Q: What does r2SCAN give for a (3-2-12)-oriented surface of BaSr3In6Ga2Ge15 [R3] (remark: perhaps lowered by a distortion)?
A: The specific surface energy is 0.70 J/m^2.

Q: What does r2SCANh give for Na2LiAgAu2Se3 [C2/m]?
A: The theoretical band gap is 2.74 eV.

Q: What does r2SCAN+rVV10 give for CdAlSbSe [R3m] (temperature: 300)?
A: The phonon thermal conductivity κph in the direction where it is highest, from the Boltzmann equation with r2SCAN at 300 K is 9.32 W/mK, the isotopically pure average lattice thermal conductivity at 300 K (r2SCAN, BTE) is 8.89 W/mK, the four-phonon contribution to the total scattering rate of heat-carrying phonons at 300 K (BTE, r2SCAN) is 19.6 %, the mean free path above which phonons carry half of the heat at 300 K (Boltzmann transport, r²SCAN) is 68.5 nm, the a-axis lattice thermal conductivity at 300 K (r2SCAN, phonon BTE) is 9.32 W/mK and the BTE-calculated b-direction phonon thermal conductivity κph at 300 K in r2SCAN is 9.32 W/mK.

Q: What does r2SCAN give for AgZnIn4 intermetallic [I422]?
A: The rigidity modulus is 17 GPa and the modulus of elasticity in tension is 47 GPa.